Simulation summary

When wurtzite ZnTe is calculated with AM05+U, the direction-averaged optical dielectric constant is 8.228 and the direction-averaged n(0) is 2.868. Measurements on ZnTe (cubic, F-43m) find an electronic permittivity of 7.3 (300 K). Measurements on ZnTe (zincblende, F-43m) find a refractive index of 2.7 (300 K).
When RbNaZn2P2 [P4mm] is calculated with r2SCAN (remark: doubtful), the ε_s is 15.
We ran N12 on half-Heusler ZrRuTe (under uniaxial strain of +2.4% in the [111] direction, other dimensions fixed) (remark: without LO-TO splitting) and found that its top zone-centre optical mode is 216 1/cm.
When tetragonal CaSnSe₂ [P4/mmm] is calculated with LDA, the C44 is 16.42 GPa, the VRH Poisson's ratio is 0.276, the longitudinal sound velocity v_l (polycrystalline) is 4.389 km/s, the transverse acoustic velocity v_T in polycrystalline form is 2.443 km/s and the Θ_D (elastic) is 276.6 K.
When NbTa4 [I4/mmm] (on the lattice of NbW4) is calculated with r2SCAN, the calculated bandgap energy is 0.0 eV.
When BiSbAs2 [R3m] is calculated with HSE06+D3(BJ), the formation energy is 0.0 eV atom⁻¹.
We ran r2SCAN+D3(BJ)-ATM+SOC on ZrIrCu [Cmcm] (at 5 GPa) and found that its calculated bandgap energy is 0.0 eV.
When orthorhombic RbBa₂TaO₅ [Immm] (-1.6% isotropic strain within the (010) plane) is calculated with r2SCANh, the calculated minimum direct band gap is 4.750 eV.
When orthorhombic NbNi [Pmma] is calculated with PBEsol (remark: without LO-TO splitting), the top zone-centre optical mode is 250 1/cm.
When rhombohedral BaGeF₆ [R3̄m] is calculated with PBEsol, the C33 is 125.5 GPa, the C44 is 19.38 GPa, the VRH Poisson's ratio is 0.306, the longitudinal sound velocity v_l (polycrystalline) is 4.351 km/s, the transverse acoustic velocity v_T in polycrystalline form is 2.300 km/s and the Θ_D (elastic) is 320.2 K.
When tetragonal Ti₃RuPd₄ [P4/mmm] is calculated with HSEsol, the volume per atom is 15 A^3/atom.
When SiS2 [P3221] (at 1.5 GPa) is calculated with r2SCAN+D3(BJ)-ATM, the ε_s is 8.